Calculated properties

Within rSCAN, Ni3PdC in Pm-3m is found to have a density of states within about 0.2 eV of the Fermi level of 1.176 states/eV per atom. Within r²SCAN, CNVZr in R3m is found to have a density of states within about 0.2 eV of the Fermi level of 0.440 states/eV per atom and a mean Fermi velocity of 4.055 10⁵ m/s.